First-principles data

We ran r2SCAN+rVV10 on Co2RuSb4 in No. 139 and found that its cell volume per atom is 18.8 A^3/atom.
We ran r2SCAN on C3Mo4 in No. 31 (nonmagnetic calculation) and found that its cell volume per atom is 11.3 A^3/atom.
When B3Ni2Pd16 in No. 12 is calculated with r2SCAN, the cell volume per atom is 13.7 A^3/atom.
When F4NiPd in No. 31 is calculated with r2SCAN+U, the cell volume per atom is 12.4 A^3/atom.
When Bi2Cs3LaSe6 in No. 12 is calculated with r2SCAN+rVV10, the cell volume per atom is 34.3 A^3/atom.
When ordered In0.5Al0.5Bi in No. 143 is calculated with r2SCAN+rVV10, the cell volume per atom is 32.0 A^3/atom.
When ordered K0.5Li0.5O in No. 36 is calculated with r2SCAN, the cell volume per atom is 12.9 A^3/atom.
We ran r2SCAN+rVV10 on AlNa5S4 in No. 26 (nonmagnetic calculation) and found that its cell volume per atom is 22.0 A^3/atom.